When Sc5Ru6Sb (Immm) is calculated with DFT (r2SCAN), the absorption of a small sphere in water (400 to 700 nm) is 12 μm²/μm³ and the absorption of a small sphere in water (700 to 1350 nm) is 8.9 μm²/μm³.